Relaxed structures from a DFT study of a Ga vacancy near the interface of Al2SiO5 on GaN(0001)

They can include metastable forms and reference structures, such as a clean host or a free molecule. Learned potentials proposed many of the starting structures, and made any amorphous part.

A periodic cell (Al30Ga74H4N75O76Si15, charge +1), relaxed in HSE06:
274
Lattice="11.4785 0 0 -0.4415 11.47 0 0.5053 -0.5656 23.5528" pbc="T T T"
N 3.6 0.914 0.048
N 0.487 1.652 0.098
N 2.712 3.953 0.103
N 8.089 5.532 0.096
N 10.29 7.829 0.081
N 7.244 8.588 0.085
N 0.996 10.12 0.078
N 9.391 10.854 0.107
Ga 8.472 0.695 0.541
Ga 5.396 1.484 0.505
Ga 7.589 3.721 0.59
Ga 4.53 4.496 0.582
Ga 1.428 5.288 0.641
Ga 9.884 5.997 0.64
Ga 3.637 7.519 0.568
Ga 5.854 9.813 0.606
Ga 2.818 10.549 0.635
Ga 2.265 2.184 0.719
Ga 10.725 2.99 0.708
Ga 6.705 6.805 0.662
Ga 0.59 8.315 0.688
Ga 8.949 9.062 0.758
Ga -0.322 11.367 0.758
N 8.481 0.664 2.511
N 5.406 1.431 2.483
N 7.612 3.712 2.54
N 4.527 4.476 2.547
N 3.62 7.548 2.548
N 2.307 2.176 2.638
N 10.708 2.964 2.635
N 1.435 5.281 2.586
N 9.842 6.022 2.593
N 6.736 6.79 2.616
N 0.564 8.317 2.618
N 5.855 9.868 2.56
N 2.761 10.605 2.588
N 8.954 9.081 2.674
N -0.339 11.362 2.674
Ga 6.719 0.179 3.197
Ga 3.657 0.911 3.231
Ga 8.927 2.44 3.205
Ga 5.838 3.209 3.188
Ga 2.765 3.986 3.212
Ga 11.164 4.754 3.248
Ga 8.065 5.495 3.196
Ga 4.94 6.266 3.187
Ga 7.16 8.583 3.233
Ga 4.082 9.323 3.212
Ga 0.55 1.682 3.287
Ga 1.892 7.046 3.263
Ga 10.284 7.799 3.272
Ga 1.012 10.094 3.277
Ga 9.359 10.877 3.268
N 5.844 3.205 5.13
N 4.944 6.274 5.131
N 6.728 0.178 5.156
N 3.641 0.917 5.191
N 0.551 1.672 5.228
N 8.947 2.418 5.16
N 2.747 3.981 5.155
N 11.158 4.738 5.191
N 8.07 5.475 5.153
N 1.873 7.047 5.194
N 10.266 7.809 5.224
N 7.151 8.584 5.203
N 4.079 9.346 5.16
N 0.992 10.095 5.226
N 9.366 10.862 5.218
Ga 6.709 6.763 5.67
Ga 8.48 0.655 5.839
Ga 5.397 1.447 5.822
Ga 2.327 2.212 5.837
Ga 10.704 2.955 5.809
Ga 7.603 3.678 5.765
Ga 4.519 4.501 5.836
Ga 1.456 5.264 5.816
Ga 9.831 6.008 5.793
Ga 8.92 9.073 5.838
Ga 5.814 9.876 5.808
Ga 11.583 -0.11 5.856
Ga 3.658 7.553 5.876
Ga 0.571 8.31 5.877
Ga 2.762 10.599 5.861
N 6.841 6.426 7.627
N 7.628 3.548 7.725
N 4.508 4.412 7.7
N 9.848 5.991 7.748
N 3.583 7.66 7.736
N 11.56 -0.11 7.827
N 8.485 0.612 7.818
N 5.379 1.44 7.785
N 2.283 2.208 7.803
N 10.706 2.957 7.771
N 1.452 5.278 7.77
N 0.522 8.327 7.839
N 8.889 9.07 7.808
N 5.767 9.983 7.764
N 2.722 10.639 7.832
Ga 5.783 3.259 8.343
Ga 8.194 5.237 8.327
Ga 6.679 0.232 8.445
Ga 3.615 0.941 8.408
Ga 0.539 1.682 8.407
Ga 8.979 2.374 8.393
Ga 2.821 4.035 8.363
Ga 11.207 4.738 8.373
Ga 1.967 7.058 8.394
Ga 10.242 7.791 8.404
Ga 4.052 9.302 8.429
N 6.398 7.115 8.544
Ga 7.111 8.925 8.521
Ga 0.979 10.11 8.476
Ga 9.38 10.843 8.47
N 8.092 5.465 10.23
N 5.8 3.249 10.327
N 11.183 4.763 10.347
N 3.604 0.929 10.396
N 0.496 1.702 10.388
N 8.961 2.464 10.371
N 2.743 4.014 10.359
N 1.942 7.058 10.386
N 10.29 7.797 10.356
N 7.182 8.697 10.436
N 4.081 9.304 10.424
N 6.676 0.176 10.467
N 0.939 10.16 10.52
N 9.326 10.871 10.464
Ga 6.743 6.799 10.622
Ga 7.582 3.727 10.82
O 4.932 6.247 10.833
Ga 2.268 2.227 10.894
Ga 9.822 6.022 10.864
Ga 8.451 0.71 11.002
Ga 5.343 1.473 10.961
Ga 10.709 3.016 11.002
Ga 4.476 4.453 11.037
Ga 1.458 5.3 10.961
Ga 0.582 8.306 10.958
Ga 11.487 -0.032 11.101
Ga 3.632 7.581 11.144
Ga 8.954 9.045 11.103
Ga 5.792 9.847 11.102
Ga 2.764 10.606 11.072
O 7.006 6.643 12.609
H 9.133 8.755 12.596
O 7.45 3.818 12.687
O 9.709 5.66 12.717
O 2.166 2.15 12.77
O 0.978 8.105 12.789
O 3.212 10.482 12.836
O 8.232 1.137 12.862
O 5.363 1.769 12.855
O 11.086 3.259 12.922
O 4.092 4.145 12.892
O 1.276 5.521 12.89
O 10.999 0.531 12.961
O 5.782 9.356 12.958
O 3.806 7.3 13.089
Al 8.014 5.365 13.337
Al 6.986 2.273 13.421
Al 11.177 4.955 13.446
Al 0.578 1.883 13.581
Al 3.77 2.204 13.643
Al 5.712 7.283 13.665
Al 2.226 6.756 13.847
Al 9.455 0.427 13.964
O 8.161 10.3 14.001
Si 0.45 8.767 14.18
O 1.038 10.266 14.217
Si 6.577 9.855 14.28
Si 2.651 10.754 14.306
Si 4.275 4.764 14.396
O 5.528 5.734 14.55
O 10.387 8.527 14.517
O 3.258 0.854 14.641
O 6.965 8.307 14.796
O 8.435 5.081 14.984
Al 8.771 8.884 14.961
O 7.128 2.473 15.086
O 4.12 3.266 15.116
O 2.999 5.559 15.089
O 1.196 7.612 15.125
O 11.105 5.362 15.201
O 0.666 1.851 15.286
O 5.947 10.87 15.311
O 9.575 0.884 15.584
O 3.241 10.01 15.613
Si 9.656 4.956 15.964
Al 1.088 0.79 16.548
Al 0.111 6.837 16.483
O 8.831 9.491 16.519
Si 6.613 2.515 16.561
O 10.012 3.484 16.595
O 0.742 10.551 16.748
O 5.255 1.612 16.764
Al 3.556 2.461 16.762
O 1.894 3.544 16.837
Al 6.152 -0.075 16.956
Al 2.851 5.109 16.974
O 9.721 6.261 16.962
Al 9.432 1.471 17.179
Al 2.826 10.623 17.205
O 2.719 0.947 17.268
Al 0.234 3.254 17.298
O 6.686 3.907 17.29
O 1.513 6.218 17.39
O 7.524 1.365 17.464
O 11.275 8.185 17.537
O 3.929 6.614 17.678
O 11.34 1.444 17.794
O 4.056 3.915 17.753
O 6.775 6.811 17.83
Si 0.507 9.512 17.969
Si 8.328 9.755 17.988
O 6.714 10.128 17.951
O 4.393 10.821 18.058
O 2.142 9.146 18.17
Al 8.493 6.73 18.312
O 9.408 -0.187 18.402
Al 2.445 7.379 18.439
Si 5.345 6.887 18.542
Al 5.583 4.086 18.641
O 11.328 4.078 18.789
O 8.614 8.432 18.853
O 9.178 2.49 18.958
O 8.884 5.235 19.216
Al 5.434 9.991 19.236
O 11.393 10.353 19.178
Al 10.878 0.287 19.25
O 4.933 8.289 19.253
Al 7.58 1.724 19.431
Si 9.853 3.992 19.42
O 5.377 5.585 19.57
O 6.238 2.813 19.654
O 2.087 6.961 20.034
O 7.067 0.152 20.095
O 10.742 0.956 20.921
O 10.255 3.676 21.041
O 5.341 9.991 21.076
O 7.856 2.157 21.25
O 1.476 2.563 21.336
O 2.329 4.735 21.323
O 9.382 7.274 21.331
O 8.018 9.811 21.343
O 1.775 -0.387 21.36
O 4.668 2.726 21.416
O 6.344 7.504 21.369
O 2.917 9.002 21.409
Si 6.313 2.991 21.509
O 6.748 4.533 21.502
Al 5.669 5.883 21.547
O 0.283 6.009 21.467
Si 2.419 6.368 21.494
O 4.054 6.675 21.522
O 0.224 8.639 21.473
Si 6.746 10.761 21.513
Al 0.502 4.221 21.608
Al 4.599 8.426 21.604
Al 9.554 2.141 21.677
Al 7.929 8.109 21.749
Al 0.893 0.994 21.8
Al 3.089 3.231 21.811
Si 10.873 7.298 21.876
Si 1.516 9.572 21.861
H 4.037 0.332 22.584
H 8.524 4.992 22.63
H 9.91 10.206 22.644
N 7.193 -0.355 23.267
N 6.365 2.671 23.387
N 2.315 6.515 23.38
N 9.499 1.919 23.508
N 11.684 4.149 23.517
N 5.484 5.707 23.55
N 4.634 8.732 23.535

A periodic cell (Al30Ga74H4N75O76Si15, charge +1), relaxed in HSE06:
274
Lattice="11.4785 0 0 -0.4415 11.47 0 0.5053 -0.5656 23.5528" pbc="T T T"
N 3.612 0.938 0.035
N 0.5 1.674 0.094
N 2.723 3.974 0.101
N 8.101 5.549 0.079
N 10.302 7.847 0.076
N 7.256 8.606 0.059
N 1.005 10.139 0.066
N 9.4 10.877 0.093
Ga 8.479 0.714 0.539
Ga 5.409 1.505 0.499
Ga 7.599 3.746 0.591
Ga 4.54 4.514 0.581
Ga 1.436 5.305 0.637
Ga 9.889 6.014 0.631
Ga 6.72 6.825 0.637
Ga 3.646 7.537 0.563
Ga 5.871 9.835 0.579
Ga 2.827 10.574 0.611
Ga 2.275 2.206 0.711
Ga 10.733 3.008 0.708
Ga 0.598 8.335 0.679
Ga 8.957 9.084 0.736
Ga -0.315 11.388 0.744
N 8.493 0.701 2.504
N 5.418 1.466 2.476
N 7.615 3.752 2.539
N 4.534 4.503 2.545
N 5.875 9.904 2.529
N 2.313 2.207 2.628
N 10.713 2.99 2.632
N 1.437 5.304 2.584
N 9.84 6.049 2.58
N 6.747 6.821 2.58
N 3.633 7.576 2.554
N 0.574 8.341 2.611
N 8.97 9.112 2.648
N 2.77 10.643 2.567
N -0.328 11.392 2.658
Ga 6.733 0.214 3.179
Ga 3.67 0.951 3.21
Ga 8.926 2.483 3.204
Ga 5.85 3.244 3.193
Ga 2.774 4.013 3.203
Ga 11.153 4.783 3.236
Ga 8.059 5.539 3.209
Ga 4.979 6.288 3.172
Ga 1.893 7.066 3.234
Ga 7.176 8.603 3.209
Ga 4.108 9.373 3.159
Ga 1.019 10.126 3.249
Ga 9.367 10.907 3.248
Ga 0.555 1.712 3.277
Ga 10.283 7.823 3.254
N 6.744 0.233 5.133
N 5.846 3.255 5.139
N 2.75 4.01 5.146
N 8.053 5.537 5.149
N 4.974 6.305 5.117
N 7.176 8.621 5.142
N 4.112 9.409 5.118
N 3.655 0.966 5.17
N 0.557 1.71 5.219
N 8.934 2.486 5.159
N 11.139 4.773 5.172
N 1.881 7.063 5.198
N 10.274 7.835 5.204
N 1.005 10.127 5.201
N 9.379 10.911 5.19
Ga 3.679 7.601 5.639
Ga 11.588 -0.075 5.838
Ga 8.501 0.716 5.814
Ga 5.415 1.492 5.813
Ga 2.33 2.242 5.829
Ga 10.697 2.989 5.8
Ga 7.599 3.765 5.794
Ga 4.517 4.545 5.839
Ga 1.429 5.255 5.785
Ga 9.805 6.039 5.808
Ga 6.72 6.829 5.833
Ga 0.564 8.343 5.825
Ga 8.927 9.117 5.81
Ga 5.889 9.915 5.76
Ga 2.775 10.653 5.792
N 3.917 7.89 7.58
N 4.454 4.446 7.708
N 1.347 5.159 7.73
N 6.816 6.891 7.7
N 5.99 9.996 7.713
N 11.594 -0.096 7.804
N 8.542 0.729 7.779
N 5.413 1.466 7.778
N 2.284 2.208 7.804
N 10.686 2.955 7.758
N 7.596 3.757 7.765
N 9.828 6.019 7.758
N 0.572 8.33 7.79
N 8.958 9.152 7.762
N 2.763 10.656 7.763
Ga 5.776 3.328 8.349
Ga 7.979 5.592 8.315
Ga 10.215 7.827 8.338
Ga 6.789 0.271 8.397
Ga 3.639 0.979 8.398
Ga 0.526 1.696 8.402
Ga 8.934 2.506 8.382
Ga 2.787 4.027 8.384
Ga 11.09 4.712 8.386
N 3.546 7.096 8.445
Ga 7.175 8.581 8.362
Ga 4.27 9.641 8.366
Ga 1.007 10.129 8.449
Ga 9.38 10.893 8.437
Ga 1.591 6.859 8.451
N 5.785 3.267 10.338
N 8.031 5.545 10.298
N 10.237 7.816 10.267
N 4.131 9.377 10.271
N 6.72 0.217 10.375
N 3.611 0.91 10.394
N 0.496 1.72 10.382
N 8.962 2.507 10.367
N 2.741 4.04 10.39
N 11.175 4.787 10.369
N 1.821 7.061 10.379
Ga 3.69 7.527 10.398
N 7.123 8.579 10.35
N 9.317 10.881 10.438
N 0.94 10.175 10.453
Ga 7.575 3.761 10.802
Ga 5.368 1.465 10.925
Ga 2.278 2.226 10.891
Ga 9.809 6.055 10.869
O 4.959 6.258 10.9
Ga 0.493 8.356 10.918
Ga 8.467 0.739 10.989
Ga 10.71 3.037 11.017
Ga 6.771 6.811 10.973
Ga 8.911 9.04 11.02
Ga 5.857 9.883 10.998
Ga 2.765 10.556 11.044
Ga 11.485 -0.025 11.077
Ga 4.476 4.443 11.117
Ga 1.451 5.307 11.05
H 9.012 8.73 12.532
O 7.474 3.741 12.684
O 9.731 5.631 12.735
O 0.392 8.022 12.673
O 5.369 1.692 12.835
O 2.199 2.121 12.758
O 6.964 6.514 12.846
O 5.862 9.926 12.819
O 3.029 10.086 12.772
O 11.031 0.526 12.945
O 8.27 1.09 12.868
O 11.146 3.28 12.923
O 4.147 4.128 12.953
O 1.37 5.535 12.968
Al 6.993 2.199 13.418
Al 8.085 5.235 13.387
Al 11.23 4.979 13.474
Al 0.609 1.876 13.569
O 3.992 7.178 13.593
Al 3.765 1.967 13.657
Al 9.502 0.383 13.971
Al 5.688 6.983 14.043
Al 2.434 6.568 14.08
Si 0.279 8.573 14.144
O 8.221 10.259 14.076
O 0.912 10.05 14.233
Si 6.566 9.952 14.22
Si 2.54 10.467 14.248
O 3.194 0.569 14.491
Si 4.318 4.54 14.513
O 6.819 8.349 14.72
O 5.62 5.395 14.843
O 10.293 8.259 14.755
O 8.482 4.937 15.026
O 1.19 7.481 15.032
Al 8.686 8.815 15.023
O 7.101 2.413 15.086
O 4.069 3.01 15.125
O 3.031 5.305 15.24
O 11.121 5.3 15.244
O 0.745 1.841 15.263
O 5.986 10.886 15.362
O 9.649 0.873 15.585
O 3.18 9.808 15.578
Si 9.692 4.879 16.02
Al 1.118 0.784 16.533
Al 0.076 6.817 16.451
Si 6.67 2.483 16.587
O 8.725 9.415 16.579
O 10.063 3.425 16.687
O 0.736 10.544 16.753
O 5.315 1.59 16.87
Al 3.604 2.408 16.851
Al 6.182 -0.099 17
O 1.917 3.457 17.023
O 9.71 6.196 17
Al 2.847 5.041 17.076
Al 2.823 10.538 17.131
O 2.772 0.878 17.202
Al 9.485 1.459 17.178
O 6.771 3.88 17.309
O 1.492 6.185 17.378
O 7.604 1.358 17.481
Al 0.257 3.231 17.46
O 11.277 8.161 17.526
O 3.905 6.572 17.706
O 11.377 1.416 17.832
O 4.129 3.889 17.756
O 6.754 6.798 17.825
Si 0.503 9.492 17.961
O 6.707 10.127 18.041
O 4.374 10.75 18.016
Si 8.313 9.725 18.061
O 2.134 9.114 18.155
Al 8.477 6.702 18.332
O 9.434 -0.227 18.426
Al 2.409 7.355 18.427
Al 5.652 4.083 18.642
Si 5.325 6.861 18.553
O 11.336 4.104 18.904
O 8.594 8.391 18.916
O 9.217 2.487 19.022
Al 5.373 9.942 19.232
O 11.402 10.311 19.191
Al 10.895 0.249 19.278
O 8.855 5.222 19.263
O 4.9 8.251 19.27
Al 7.616 1.739 19.457
Si 9.841 3.998 19.49
O 5.388 5.567 19.58
O 6.267 2.817 19.671
O 2.084 6.963 20.032
O 7.088 0.2 20.13
O 10.756 0.953 20.937
O 10.247 3.694 21.105
O 5.35 9.995 21.057
O 1.784 -0.371 21.349
O 7.873 2.19 21.279
O 1.49 2.574 21.329
O 2.34 4.743 21.321
O 9.397 7.27 21.332
O 8.027 9.82 21.331
O 4.681 2.73 21.419
O 6.349 7.509 21.36
O 2.926 9.017 21.396
Si 6.327 3.003 21.519
O 6.752 4.547 21.512
O 0.307 6.023 21.477
Si 2.416 6.376 21.494
O 4.053 6.682 21.52
O 0.234 8.651 21.468
Si 6.755 10.773 21.502
Al 0.513 4.229 21.606
Al 5.669 5.89 21.552
Al 4.604 8.429 21.597
Al 9.565 2.14 21.695
Al 7.94 8.116 21.721
Al 0.907 1.009 21.8
Al 3.104 3.243 21.809
Si 1.525 9.586 21.848
Si 10.887 7.309 21.875
H 4.054 0.368 22.571
H 8.542 4.998 22.613
H 9.913 10.236 22.629
N 7.2 -0.341 23.257
N 6.374 2.691 23.394
N 2.324 6.532 23.382
N 9.508 1.933 23.523
N 11.698 4.165 23.519
N 5.489 5.725 23.548
N 4.643 8.748 23.526

A periodic cell (Al30Ga74H4N75O76Si15, net moment 3 μB), relaxed in HSE06:
274
Lattice="11.4785 0 0 -0.4415 11.47 0 0.5053 -0.5656 23.5528" pbc="T T T"
N 3.589 0.928 0.032
N 7.24 8.605 0.049
N 0.996 10.139 0.046
N 0.472 1.665 0.063
N 2.699 3.964 0.09
N 8.078 5.553 0.078
N 10.286 7.848 0.068
N 9.384 10.874 0.079
Ga 8.461 0.727 0.496
Ga 5.386 1.496 0.497
Ga 7.575 3.732 0.543
Ga 3.638 7.537 0.535
Ga 10.689 3.003 0.648
Ga 4.511 4.515 0.579
Ga 1.422 5.297 0.631
Ga 9.878 6.007 0.614
Ga 6.698 6.825 0.623
Ga 5.851 9.837 0.557
Ga 2.819 10.561 0.593
Ga 2.247 2.195 0.694
Ga 0.588 8.335 0.658
Ga 8.94 9.084 0.721
Ga -0.329 11.383 0.721
N 8.474 0.69 2.478
N 5.4 1.449 2.476
N 7.602 3.738 2.507
N 4.514 4.499 2.545
N 3.618 7.565 2.53
N 5.85 9.888 2.519
N 2.297 2.196 2.616
N 10.693 2.981 2.592
N 1.431 5.295 2.578
N 9.833 6.041 2.567
N 6.728 6.812 2.579
N 0.564 8.337 2.589
N 8.953 9.104 2.635
N 2.759 10.624 2.554
N -0.341 11.382 2.637
Ga 6.717 0.193 3.167
Ga 3.649 0.931 3.199
Ga 8.914 2.469 3.171
Ga 5.836 3.233 3.163
Ga 2.757 4.001 3.198
Ga 11.149 4.767 3.213
Ga 8.054 5.521 3.166
Ga 4.947 6.286 3.156
Ga 1.883 7.062 3.223
Ga 10.277 7.818 3.23
Ga 7.159 8.602 3.188
Ga 4.084 9.347 3.164
Ga 1.008 10.118 3.237
Ga 9.354 10.902 3.222
Ga 0.535 1.705 3.252
N 6.723 0.19 5.129
N 8.929 2.465 5.128
N 5.839 3.238 5.114
N 2.748 3.998 5.146
N 8.058 5.518 5.119
N 4.952 6.293 5.117
N 7.16 8.608 5.137
N 4.079 9.36 5.126
N 3.637 0.938 5.157
N 0.545 1.699 5.195
N 11.149 4.76 5.158
N 1.869 7.061 5.165
N 10.271 7.83 5.178
N 0.995 10.122 5.185
N 9.37 10.895 5.167
Ga 6.71 6.8 5.699
Ga 3.655 7.563 5.743
Ga 11.58 -0.085 5.824
Ga 8.485 0.693 5.788
Ga 5.397 1.471 5.783
Ga 2.32 2.224 5.816
Ga 10.691 2.978 5.783
Ga 7.597 3.736 5.758
Ga 4.516 4.521 5.816
Ga 1.44 5.271 5.791
Ga 9.821 6.034 5.768
Ga 0.563 8.341 5.822
Ga 8.926 9.104 5.783
Ga 5.832 9.875 5.776
Ga 2.764 10.625 5.814
N 6.942 6.871 7.612
N 8.499 0.687 7.74
N 5.393 1.466 7.73
N 10.695 2.973 7.736
N 7.605 3.723 7.714
N 4.492 4.467 7.704
N 1.434 5.271 7.741
N 9.844 6.03 7.714
N 3.489 7.723 7.656
N 8.935 9.106 7.74
N 5.828 9.882 7.739
N 11.57 -0.094 7.788
N 2.298 2.211 7.783
N 0.562 8.357 7.779
N 2.751 10.627 7.783
Ga 6.718 0.213 8.344
Ga 8.076 5.49 8.308
Ga 10.265 7.821 8.348
Ga 3.644 0.946 8.397
Ga 0.528 1.7 8.385
Ga 8.935 2.47 8.369
Ga 5.801 3.296 8.354
Ga 2.796 4.035 8.384
Ga 11.163 4.748 8.352
Ga 1.864 7.03 8.404
Ga 7.155 8.629 8.37
Ga 4.09 9.366 8.447
Ga 9.357 10.878 8.415
Ga 0.993 10.14 8.46
N 8.073 5.537 10.227
N 6.71 0.221 10.272
N 8.945 2.493 10.334
N 5.812 3.26 10.313
N 11.168 4.753 10.307
N 1.881 7.055 10.331
N 10.291 7.809 10.285
N 7.137 8.576 10.298
N 3.636 0.922 10.374
N 0.496 1.692 10.353
N 2.73 4.002 10.366
N 4.064 9.308 10.388
N 9.307 10.862 10.396
N 0.972 10.175 10.474
N 4.926 6.262 10.698
Ga 9.834 6.035 10.846
Ga 5.402 1.463 10.932
Ga 2.278 2.202 10.878
Ga 7.589 3.786 10.856
Ga 6.759 6.786 10.876
Ga 0.556 8.331 10.931
Ga 5.839 9.887 10.911
Ga 11.482 -0.06 11.04
Ga 8.438 0.717 10.959
Ga 10.698 3.004 10.973
Ga 1.431 5.296 10.967
Ga 8.912 9.027 10.992
Ga 4.477 4.441 11.066
Ga 2.801 10.61 11.105
Ga 3.571 7.576 11.16
H 9.032 8.673 12.479
O 5.998 10.326 12.624
O 2.228 2.075 12.743
O 7.565 3.829 12.705
O 9.796 5.666 12.691
O 6.882 6.428 12.673
O 0.892 8.195 12.733
O 8.339 1.083 12.83
O 5.449 1.817 12.797
O 11.079 0.375 12.897
O 11.105 3.155 12.879
O 4.131 4.133 12.943
O 1.186 5.447 12.872
O 3.523 7.139 12.939
O 3.282 10.446 12.873
Al 7.105 2.26 13.415
Al 0.612 1.772 13.512
Al 11.136 4.826 13.489
Al 8.204 5.423 13.503
Al 3.856 2.225 13.608
Al 2.155 6.613 13.836
Al 9.499 0.185 13.882
O 8.143 10.089 14.008
Si 6.459 10.069 14.105
Si 0.538 8.806 14.176
Al 6.37 7.035 14.281
O 1.336 10.176 14.45
Si 2.863 10.784 14.374
Si 4.285 4.734 14.468
O 10.489 8.877 14.506
O 3.445 0.881 14.646
O 8.139 7.023 14.627
O 5.965 8.637 14.636
O 5.567 5.587 14.816
O 8.776 4.47 14.868
Al 8.83 8.629 14.857
O 7.107 2.398 15.088
O 2.964 5.488 15.123
O 1.144 7.521 15.068
O 6.485 -0.295 15.171
O 0.78 1.717 15.186
O 4.102 3.227 15.155
O 11.201 5.24 15.266
O 9.717 0.755 15.459
O 3.558 10.274 15.833
Si 9.774 4.752 16.029
Al 0.098 6.753 16.437
O 8.605 9.235 16.421
Al 1.081 0.833 16.573
Si 6.679 2.431 16.585
Al 5.616 -0.383 16.652
Al 3.648 2.391 16.765
O 5.319 1.507 16.851
O 10.108 3.366 16.854
O 0.778 10.587 16.88
Al 9.497 1.355 17.009
O 1.771 3.505 16.978
Al 2.778 5.032 16.988
O 9.704 6.106 16.955
O 6.594 3.881 17.227
O 2.702 0.978 17.305
O 1.468 6.183 17.419
O 11.168 8.155 17.394
Al 2.662 10.633 17.381
O 7.788 1.614 17.537
Al 11.71 3.237 17.699
O 3.893 6.596 17.703
O 6.712 6.767 17.749
O 4.006 3.874 17.765
Si 8.147 9.698 17.838
O 6.537 10.132 17.776
O 11.31 1.386 17.875
Si 0.401 9.426 17.966
O 9.373 -0.285 18.233
Al 8.435 6.728 18.23
O 2.031 9.051 18.184
O 4.214 10.792 18.207
Si 5.321 6.888 18.533
Al 2.417 7.323 18.452
Al 5.561 4.076 18.607
O 8.449 8.437 18.818
O 11.319 4.1 19.15
Al 5.439 10.051 19.218
O 11.253 10.198 19.201
Al 10.757 0.149 19.251
O 8.839 5.307 19.27
O 4.966 8.296 19.272
Al 7.546 1.728 19.399
O 9.171 2.542 19.458
O 6.203 2.813 19.648
O 5.376 5.578 19.559
Si 9.772 4.087 19.66
O 7.096 0.082 19.98
O 2.072 6.959 20.054
O 10.692 0.902 20.899
O 5.352 10.014 21.076
O 1.744 -0.374 21.31
O 7.671 1.984 21.346
O 1.423 2.569 21.317
O 10.137 3.815 21.287
O 2.326 4.726 21.319
O 9.395 7.302 21.31
O 8.036 9.842 21.347
O 4.612 2.624 21.417
O 6.352 7.491 21.354
O 2.927 9.04 21.372
Al 9.444 2.144 21.532
Si 6.244 2.936 21.518
O 6.693 4.48 21.506
Al 5.663 5.872 21.518
O 0.3 6.031 21.483
Si 2.41 6.356 21.502
O 4.047 6.678 21.511
Al 4.606 8.433 21.541
O 0.235 8.648 21.462
Si 6.755 10.792 21.479
Al 0.469 4.233 21.59
Al 7.93 8.129 21.703
Al 0.836 0.992 21.762
Al 3.053 3.208 21.8
Si 1.521 9.592 21.826
Si 10.879 7.317 21.867
H 4.042 0.366 22.567
H 8.545 5.001 22.613
H 9.895 10.231 22.615
N 7.18 -0.343 23.25
N 9.472 1.932 23.428
N 6.318 2.69 23.417
N 2.315 6.525 23.375
N 11.694 4.171 23.521
N 5.475 5.717 23.535
N 4.63 8.742 23.5
